DFT results

ωB97X-D3(BJ) gives the oxidative addition Ru(tmm)(CO)2(g) + SiHCl3(g) → RuH(SiCl3)(tmm)(CO)2(g) (tmm: trimethylenemethane) (remark: a species has a lower, rearranged form; the bond is only partly broken in the product) a Hirshfeld charge on the Ru in the product of 0.28 e.